First-principles data

According to DFT-r2SCAN, SnGe3 (R3m) has a DOS near EF (about ±0.2 eV) of 0.049 states/eV per atom.
According to DFT-PBE, a (010) slab of ZrNbZn2 (Amm2) (9.5 Å thick film) has a DOS near EF (about ±0.2 eV) of 1.048 states/eV per atom.
According to DFT-PBE, a (001) slab of Sr2MnO4 (I4/mmm) (6.3 Å thick film) (remark: not the ground state; doubtful) has a DOS near EF (about ±0.2 eV) of 0.089 states/eV per atom and a spin polarization around the Fermi energy of 99.79 %.
At the DFT-PBE level, the (100) surface of SrFe2As2 (I4/mmm) (7.9 Å film) shows a DOS near EF (about ±0.2 eV) of 0.743 states/eV per atom, a spin polarization around the Fermi energy of 5.16 % and a largest atomic spin magnetic moment of 1.994 μB.
According to DFT-r2SCAN, a (110) slab of CoNiCu (I4mm) (8.8 Å thick film) has a DOS near EF (about ±0.2 eV) of 0.855 states/eV per atom, a spin polarization around the Fermi energy of -64.46 % and a largest atomic spin magnetic moment of 2.071 μB.
At the DFT-PBEsol level, the (100) surface of CoNiGeSi (P21) (9.0 Å film) shows a DOS near EF (about ±0.2 eV) of 0.537 states/eV per atom.
According to DFT-PBEsol, a (110) slab of CoSi2 (P4/mmm) (3.8 Å thick film) has a DOS near EF (about ±0.2 eV) of 0.643 states/eV per atom and a largest atomic spin magnetic moment of 0.000 μB.
At the PBE+D2 level, a two-dimensional structure of NbMoS4 (Pmma) (1L nanosheet) shows a DOS near EF (about ±0.2 eV) of 0.487 states/eV per atom.
At the revPBE+D3(BJ) level, the (110) surface of AuCuCd2Pb2 (F222) (7.1 Å film) (remark: doubtful) shows a DOS near EF (about ±0.2 eV) of 0.401 states/eV per atom.
According to DFT-PBE, a (110) slab of WFe2Al (Fm-3m) (6.2 Å thick film) (remark: not the ground state) has a DOS near EF (about ±0.2 eV) of 0.907 states/eV per atom, a spin polarization around the Fermi energy of -3.01 % and a largest atomic spin magnetic moment of 0.094 μB.
According to DFT (LDA), the (010) surface of CrWB2 (Amm2) (9.1 Å film) (remark: doubtful) has a DOS near EF (about ±0.2 eV) of 0.631 states/eV per atom.
According to WC, a (100) slab of Ag2NiSn (P4/nmm) (8.4 Å thick film) has a DOS near EF (about ±0.2 eV) of 0.453 states/eV per atom.
According to DFT-r2SCAN, a (110) slab of TiCrN2 (P4/mmm) (4.2 Å thick film) has a DOS near EF (about ±0.2 eV) of 0.372 states/eV per atom, a spin polarization around the Fermi energy of 16.64 % and a largest atomic spin magnetic moment of 2.995 μB.
According to DFT-PBE, a (111) slab of fluorite-type AuGa2 (7.2 Å thick film) has a DOS near EF (about ±0.2 eV) of 0.413 states/eV per atom.
According to DFT-PBE, the (110) surface of Li2CuGe (F-43m) (6.4 Å film) has a DOS near EF (about ±0.2 eV) of 0.413 states/eV per atom.
At the DFT (LDA) level, a (11-20) slab of Ge3C (R3m) (7.1 Å thick film) shows a DOS near EF (about ±0.2 eV) of 0.257 states/eV per atom.
At the DFT-PBEsol level, B27 TiSi shows a DOS near EF (about ±0.2 eV) of 0.315 states/eV per atom.
At the vdW-DF-C09 level, BiVS2Se2 (Pm) (remark: doubtful) shows a DOS near EF (about ±0.2 eV) of 0.207 states/eV per atom.
At the revPBE level, a (10-10) slab of ZrN (P63/mmc) (5.5 Å thick film) shows a DOS near EF (about ±0.2 eV) of 0.222 states/eV per atom.
According to DFT-PBEsol, the (100) surface of CeCu2Ge2 (I4/mmm) (6.2 Å film) has a DOS near EF (about ±0.2 eV) of 1.941 states/eV per atom, a spin polarization around the Fermi energy of 67.37 % and a largest atomic spin magnetic moment of 0.860 μB.
At the DFT-PBE level, a (010) slab of nisbite (NiSb2) (12.8 Å thick film) shows a DOS near EF (about ±0.2 eV) of 0.552 states/eV per atom.
At the DFT (LDA) level, a (0001) slab of hcp Ni (15.9 Å thick film) shows a DOS near EF (about ±0.2 eV) of 1.970 states/eV per atom, a spin polarization around the Fermi energy of -81.62 % and a largest atomic spin magnetic moment of 0.627 μB.
According to DFT-PBEsol, a (010) slab of Mn2Fe2Co (Cm) (3.6 Å thick film) (remark: doubtful) has a DOS near EF (about ±0.2 eV) of 1.206 states/eV per atom, a spin polarization around the Fermi energy of -24.27 % and a largest atomic spin magnetic moment of 3.403 μB.
According to PBE+D3(BJ), a two-dimensional structure of 3R-NbS2 (2-layer stack) has a DOS near EF (about ±0.2 eV) of 0.848 states/eV per atom.
According to DFT-r2SCAN, a (11-20) slab of Hf2ZrCN (R3m) (8.1 Å thick film) has a DOS near EF (about ±0.2 eV) of 0.720 states/eV per atom.
According to DFT-r2SCAN, a (11-20) slab of WCo (P-6m2) (5.4 Å thick film) has a DOS near EF (about ±0.2 eV) of 0.975 states/eV per atom, a spin polarization around the Fermi energy of 7.53 % and a largest atomic spin magnetic moment of 1.542 μB.
At the DFT-PBE level, a (110) slab of zinc-blende NbN (16.8 Å thick film) shows a DOS near EF (about ±0.2 eV) of 0.469 states/eV per atom.
At the DFT-PBE level, a (100) slab of NbMnGe4 (C2/m) (12.6 Å thick film) shows a DOS near EF (about ±0.2 eV) of 0.570 states/eV per atom, a spin polarization around the Fermi energy of 4.56 % and a largest atomic spin magnetic moment of 2.164 μB.
At the DFT-PBE level, a (100) slab of BaAl4 (I4/mmm) (6.9 Å thick film) (remark: doubtful) shows a DOS near EF (about ±0.2 eV) of 0.652 states/eV per atom.
According to RPBE, NbW2 (Cmmm) has a DOS near EF (about ±0.2 eV) of 0.451 states/eV per atom.
At the PBE+rVV10L level, a (010) slab of ordered Zr0.5Ti0.5Si2 (Pmmn) (7.2 Å thick film) shows a DOS near EF (about ±0.2 eV) of 0.356 states/eV per atom.
At the DFT-PBE level, a (100) film of Hf4PtCd (about 12 Å thick ({001} on the underlying tetragonal axes), with Nb for the outermost Hf) shows a DOS near EF (about ±0.2 eV) of 1.135 states/eV per atom.